Computed values

With DFT-r2SCAN, we obtain for the (101) surface of tetragonal Na3SbS4 (P-421c) (another cut) a surface formation energy of 0.41 J m⁻².

With r2SCAN+rVV10, we obtain for the orthorhombic ZnSnSb2(011) surface (Pmma, No. 51) a surface formation energy of 0.62 J m⁻².